{"compound": "MnFe6Ga", "space_group": "P-6m2", "method": "r2SCAN meta-GGA", "magnetic moment [Bohr magnetons per atom]": 1.3}
{"compound": "Nb3N2", "space_group": "P-31m", "method": "r2SCAN meta-GGA", "magnetic moment [Bohr magnetons per atom]": 0.0}
{"compound": "Ti2Fe3Ga", "space_group": "P6_3/mmc", "method": "r2SCAN meta-GGA", "magnetic moment [Bohr magnetons per atom]": 0.6}
{"compound": "Al2SnO5", "space_group": "P2_1/c", "method": "r2SCAN+rVV10", "magnetic moment [Bohr magnetons per atom]": 0.0}
{"compound": "LiMgGeNbO6", "space_group": "R3", "method": "DFT (PBEsol)", "magnetic moment [Bohr magnetons per atom]": 0.0}
{"compound": "CaMgO2", "space_group": "Cmc2_1", "method": "r2SCAN meta-GGA", "magnetic moment [Bohr magnetons per atom]": 0.0}
{"compound": "Sr2MoOS3", "space_group": "P1", "method": "r2SCAN meta-GGA", "magnetic moment [Bohr magnetons per atom]": 0.0}
{"compound": "SbAsSe4", "space_group": "C2/m", "method": "r2SCAN+rVV10", "magnetic moment [Bohr magnetons per atom]": 0.0}